Computed values

At the HSE06@PBE level, K2NaBiF6 (space group P4/mmm, tetragonal) (at 6 GPa) shows a theoretical minimum vertical band gap of 4.278 eV.